RPBE + Boltzmann transport with electron-phonon scattering run on TiRe in Pm-3m, #221 (remark: the same calculation in r2SCAN missed its lab check on Hall coefficients for a constant mean free path) finished: ordinary R_H (295 K, B → 0) = 1.70 ×10⁻¹⁰ m³/C, phonon-limited Hall mobility μ_H at 295 K = 26 cm2/V·s
optB88-vdW//rev-vdW-DF2 run on loss of one H atom from adsorbed Hf(CH3)2 to the Hf/N-terminated HfN(100) surface, leaving Hf(CH2)(CH3)* and H* (remark: the same calculation in rev-vdW-DF2 missed its lab check; the program warned about an electronic state; the barrier may be too low, as DFT didn't follow the whole path) finished: intrinsic activation energy of the surface step, from the adsorbed reactant = 0.75 eV
PBE0-D3(BJ)//ωB97X-D3(BJ) run on gaseous CFBr3, name: tribromofluoromethane finished: vertical IP = 10.20 eV
r²SCAN + T-matrix and Boltzmann transport run on GaAs (gallium arsenide), Si interstitial (Si_i), [defect] = 1×10²⁰ cm⁻³, q = +2, ignoring scattering from mobile carriers (remark: this method missed its lab check on dopants that give free carriers; the defect's scattering is probably a little low) finished: phonon thermal conductivity at 300 K including only the defect's force-constant perturbation and not its mass = 28.1 W/m·K
transition-state theory on optB88-vdW//r²SCAN+rVV10 run on a-TiO2 with a surface OH coverage of 4.1 per nm², reaction O-H* + Ti(NMe2)4 → O-Ti(NMe2)3* + HNMe2 (Ti(NMe2)4 = tetrakis(dimethylamido)titanium), cell footprint 1.46 nm², gas pressure set to 10 Pa (remark: r2SCAN+rVV10 missed its lab check on sticking probabilities; an upper limit; no saddle was found; one patch of a glass that a learned potential made) finished: log10 of the net rate per site in s⁻¹ at 150 °C, ignoring competing reactions = 4.2, log10 of the net rate per site in s⁻¹ at 250 °C, ignoring competing reactions = 4.2, log10 of the net rate per site in s⁻¹ at 350 °C, ignoring competing reactions = 4.1, log10 of the net rate per site in s⁻¹ at 450 °C, ignoring competing reactions = 4.1
r²SCAN + T-matrix and Boltzmann transport run on MgO in Fm-3m, interstitial P, charge +3, no free-carrier scattering, 1e20 defects/cm³ (remark: this method missed its lab check on dopants that give free carriers; the defect's scattering is probably a little low) finished: average defect scattering rate of 2 THz phonons from the force-constant difference alone = 17 ns⁻¹, average defect scattering rate of 3 THz phonons from the force-constant difference alone = 93 ns⁻¹, average defect scattering rate of 4 THz phonons from the force-constant difference alone = 220 ns⁻¹, average defect scattering rate of 6 THz phonons from the force-constant difference alone = 390 ns⁻¹, average defect scattering rate of 8 THz phonons from the force-constant difference alone = 330 ns⁻¹, average defect scattering rate of 12 THz phonons from the force-constant difference alone = 340 ns⁻¹
PBE0-D3(BJ) run on the gas-phase reaction WO2Br2 → WO2Br + Br (remark: not checked against measurements) finished: 298 K enthalpy of reaction = 381.9 kJ/mol, ΔrS at 298 K, 1 bar = 150 J/(mol K)
B3LYP-D4/C-PCM run on Si(CH3)2F–OSiH3 molecule in water, reactant, before attack at the bond written as a dash finished: Si–O(leaving group) distance = 1.638 Å